Computed values

sigma-5 (210)[001] symmetric tilt grain boundary in fcc Cu with Nb impurity, segregation site: most open Cu, boundary area per solute atom = 0.86 nm²
functional: DFT (r2SCAN)
remark: this method missed its lab check
impurity segregation energy with respect to the substitutional position in bulk Cu (negative = attractive): -0.63 eV